First-principles data

When tetragonal ordered InP0.8Sb0.2 (space group I-4m2) (-2% (001) biaxial strain) is calculated with PBEsol, the strain energy per atom is 5.719 meV atom⁻¹ and the average of the two in-plane principal stresses (tension taken as positive) is -1.725 GPa.
We ran r2SCAN on hexagonal Zr3Ti3MgSe2 (space group P-62m) and found that its calculated density is 6.002 g/cm³, its mean distance to the closest neighbouring atom is 2.712 Å, its unit-cell edge length a is 7.071 Å, its cell parameter along the c axis is 3.831 Å and its mean Mg-site bond distance (CN = 6) is 2.617 Å.